DFT results

r²SCAN predicts that Hf3Si5Ge [C2] has a mean distance between the hafnium site and the 10 closest atoms of 2.807 Å.